Simulation summary

r²SCAN gives In₉Pd₂Sr₃ (Immm, no. 71) a plasma frequency ωp of 3.42 eV, an rms Fermi velocity ⟨v_F²⟩^(1/2) of 5.79 ×10⁵ m/s, a product of resistivity and mean free path of 25.8 ×10⁻¹⁶ Ω m², a smallest intraband plasma frequency of 3.15 eV, an ωp,max of 3.77 eV and a product of bulk resistivity and mean free path (ρ0λ) along the optimal axis of 22.1 ×10⁻¹⁶ Ω m².

r²SCAN predicts that Co₂Ge₂La₂N (C2/m, no. 12) has a plasma frequency ωp of 2.72 eV, an rms Fermi velocity ⟨v_F²⟩^(1/2) of 3.58 ×10⁵ m/s, a product of resistivity and mean free path of 25.2 ×10⁻¹⁶ Ω m², a smallest intraband plasma frequency of 1.76 eV, an ωp,max of 3.44 eV and a product of bulk resistivity and mean free path (ρ0λ) along the optimal axis of 15.5 ×10⁻¹⁶ Ω m².

r²SCAN predicts that AgGaIn₂Sn (P4/nmm, no. 129) has a plasma frequency ωp of 7.07 eV, an rms Fermi velocity ⟨v_F²⟩^(1/2) of 10.7 ×10⁵ m/s, a product of resistivity and mean free path of 11.0 ×10⁻¹⁶ Ω m², a smallest intraband plasma frequency of 5.23 eV, an ωp,max of 7.84 eV and a product of bulk resistivity and mean free path (ρ0λ) along the optimal axis of 9.18 ×10⁻¹⁶ Ω m².

r²SCAN predicts that Nb6IrSb (Pm-3) has a plasma frequency ωp of 2.68 eV, an rms Fermi velocity ⟨v_F²⟩^(1/2) of 2.23 ×10⁵ m/s and a product of resistivity and mean free path of 16.5 ×10⁻¹⁶ Ω m².

r²SCAN gives Ga₃Pd₂Zr₂ (C2/m, no. 12) a plasma frequency ωp of 3.60 eV, an rms Fermi velocity ⟨v_F²⟩^(1/2) of 4.80 ×10⁵ m/s, a product of resistivity and mean free path of 19.1 ×10⁻¹⁶ Ω m², a smallest intraband plasma frequency of 2.92 eV, an ωp,max of 4.16 eV and a product of bulk resistivity and mean free path (ρ0λ) along the optimal axis of 14.5 ×10⁻¹⁶ Ω m².

r²SCAN gives Ag₄CaF₇ (P-1, no. 2) a plasma frequency ωp of 1.57 eV, an rms Fermi velocity ⟨v_F²⟩^(1/2) of 4.10 ×10⁵ m/s, a product of resistivity and mean free path of 81.9 ×10⁻¹⁶ Ω m², a smallest intraband plasma frequency of 0.04 eV, an ωp,max of 2.70 eV and a product of bulk resistivity and mean free path (ρ0λ) along the optimal axis of 27.5 ×10⁻¹⁶ Ω m².

r2SCAN+rVV10 gives BiSc₄Te₃ (I4/mmm, no. 139) a plasma frequency ωp of 4.12 eV, an rms Fermi velocity ⟨v_F²⟩^(1/2) of 5.17 ×10⁵ m/s, a product of resistivity and mean free path of 15.7 ×10⁻¹⁶ Ω m², a smallest intraband plasma frequency of 3.30 eV, an ωp,max of 4.48 eV and a product of bulk resistivity and mean free path (ρ0λ) along the optimal axis of 13.7 ×10⁻¹⁶ Ω m².

r²SCAN predicts that C₅Ca₄Ni₃ (C2/m, no. 12) has a plasma frequency ωp of 1.64 eV, an rms Fermi velocity ⟨v_F²⟩^(1/2) of 2.70 ×10⁵ m/s, a product of resistivity and mean free path of 55.5 ×10⁻¹⁶ Ω m², a smallest intraband plasma frequency of 0.97 eV, an ωp,max of 2.15 eV and a product of bulk resistivity and mean free path (ρ0λ) along the optimal axis of 38.1 ×10⁻¹⁶ Ω m².

r²SCAN gives CaGa₉Y₂ (P4/mmm, no. 123) a plasma frequency ωp of 6.63 eV, an rms Fermi velocity ⟨v_F²⟩^(1/2) of 8.90 ×10⁵ m/s, a product of resistivity and mean free path of 10.7 ×10⁻¹⁶ Ω m², a smallest intraband plasma frequency of 6.63 eV, an ωp,max of 6.64 eV and a product of bulk resistivity and mean free path (ρ0λ) along the optimal axis of 10.7 ×10⁻¹⁶ Ω m².

r²SCAN gives As₂Pd₈S (C2/m, no. 12) a plasma frequency ωp of 3.52 eV, an rms Fermi velocity ⟨v_F²⟩^(1/2) of 3.80 ×10⁵ m/s, a product of resistivity and mean free path of 16.6 ×10⁻¹⁶ Ω m², a smallest intraband plasma frequency of 2.69 eV, an ωp,max of 3.96 eV and a product of bulk resistivity and mean free path (ρ0λ) along the optimal axis of 13.4 ×10⁻¹⁶ Ω m².

r²SCAN predicts that Ba₃In₂Sn₂ (C2/m, no. 12) has a plasma frequency ωp of 2.13 eV, an rms Fermi velocity ⟨v_F²⟩^(1/2) of 3.56 ×10⁵ m/s, a product of resistivity and mean free path of 40.6 ×10⁻¹⁶ Ω m², a smallest intraband plasma frequency of 1.37 eV, an ωp,max of 2.64 eV and a product of bulk resistivity and mean free path (ρ0λ) along the optimal axis of 28.9 ×10⁻¹⁶ Ω m².

r2SCAN+rVV10 predicts that La4BiSb2As (P2/m) has a plasma frequency ωp of 0.82 eV, an rms Fermi velocity ⟨v_F²⟩^(1/2) of 3.61 ×10⁵ m/s, a product of resistivity and mean free path of 284 ×10⁻¹⁶ Ω m², a smallest intraband plasma frequency of 0.76 eV, an ωp,max of 0.91 eV and a product of bulk resistivity and mean free path (ρ0λ) along the optimal axis of 238 ×10⁻¹⁶ Ω m².

r²SCAN predicts that Ag₄CaP₂ (R-3m, no. 166) has a plasma frequency ωp of 1.41 eV, an rms Fermi velocity ⟨v_F²⟩^(1/2) of 4.34 ×10⁵ m/s, a product of resistivity and mean free path of 113 ×10⁻¹⁶ Ω m², a smallest intraband plasma frequency of 1.36 eV, an ωp,max of 1.44 eV and a product of bulk resistivity and mean free path (ρ0λ) along the optimal axis of 104 ×10⁻¹⁶ Ω m².

r²SCAN gives BaIrZn₃ (Imma, no. 74) a plasma frequency ωp of 3.42 eV, an rms Fermi velocity ⟨v_F²⟩^(1/2) of 5.27 ×10⁵ m/s, a product of resistivity and mean free path of 24.0 ×10⁻¹⁶ Ω m², a smallest intraband plasma frequency of 2.99 eV, an ωp,max of 4.01 eV and a product of bulk resistivity and mean free path (ρ0λ) along the optimal axis of 17.5 ×10⁻¹⁶ Ω m².

r²SCAN gives Bi₂CSc₂Ti₂ (I4/mmm, no. 139) a plasma frequency ωp of 1.87 eV, an rms Fermi velocity ⟨v_F²⟩^(1/2) of 2.24 ×10⁵ m/s, a product of resistivity and mean free path of 33.8 ×10⁻¹⁶ Ω m², a smallest intraband plasma frequency of 1.53 eV, an ωp,max of 2.02 eV and a product of bulk resistivity and mean free path (ρ0λ) along the optimal axis of 29.5 ×10⁻¹⁶ Ω m².

r²SCAN predicts that Cu₉Se₈ (P1, no. 1) has a plasma frequency ωp of 4.26 eV, an rms Fermi velocity ⟨v_F²⟩^(1/2) of 4.24 ×10⁵ m/s, a product of resistivity and mean free path of 12.2 ×10⁻¹⁶ Ω m², a smallest intraband plasma frequency of 3.36 eV, an ωp,max of 4.64 eV and a product of bulk resistivity and mean free path (ρ0λ) along the optimal axis of 10.2 ×10⁻¹⁶ Ω m².